[r²SCAN+rVV10] rock-salt YS (Fm-3m, cubic), face: (1 1 1): (111) surface energy (lowest-energy termination) = 1.18 J/m^2, work function Φ of the (111) surface (lowest-energy termination) = 5.16 eV